Computed values

With B2GP-PLYP-D3(BJ)//ωB97X-D3(BJ), we obtain for e + IrI(CO) → CO + IrI+ + 2e (dissociative ionization, gas phase) (remark: not checked against measurements; a ground state's spin is unsure) a reaction threshold energy from thermochemistry at 0 K of 11.04 eV.

Calculations on LuHCl (space group R-3m) (r2SCAN structure) with PBEsol + Boltzmann transport with a constant relaxation time (remark: the same calculation in r2SCAN missed its lab check on Hall coefficients for a constant mean free path; without dispersion, so weakly bound layers or chains may lie too far apart; a component's sign depends on the scattering that is assumed; so anisotropic that a polycrystal's value can lie far from the mean; numerically unsure, as it hardly conducts in one direction) yield an ordinary Hall coefficient R0 at 295 K in a weak field parallel to a (negative for electron-like carriers) of -33.9 ×10⁻¹⁰ m³/C, a low-field ordinary RH (295 K, H ∥ c) of 30.8 ×10⁻¹⁰ m³/C and an ordinary ⟨RH⟩ (295 K, B → 0, orientation average) of -12.3 ×10⁻¹⁰ m³/C.

With r2SCAN-D4//ωB97X-D3(BJ), we obtain for the gas-phase dissociation NbCl4(NCO) → NbCl4 + NCO (remark: not checked against measurements) a dissociation energy at 0 K of 3.31 eV.

Calculations on MoO2Cl2 adsorbed on a full inhibitor layer of (dimethylamino)trimethylsilane (bound by SiMe3(NMe2) → SiC5H14N* + ½ H2; 2.0 per nm²), less one molecule per cell, on bare (110) face of molybdenum (1.54 nm² cell) with r2SCAN+rVV10 yield a shortest adsorbate–surface O–Mo distance (O of the adsorbate, Mo of the surface) of 2.10 Å, an interatomic distance of the closest molecule–surface molybdenum–molybdenum pair of 2.47 Å, a Δz of the precursor's Mo from the undisturbed layer's top heavy atom, positive above it of -2.9 Å and a Bader net charge of the adsorbate of -2.63 e.